Calculations on Y₂Si₂CN₆ in Immm with vdW-DF-C09 yield an atomic volume of 16.1 A^3/atom.